DFT results

With r2SCAN meta-GGA, we obtain for Fe3Ir4Ga [Im-3m] a shear modulus G of 94 GPa and a Young's modulus of 252 GPa.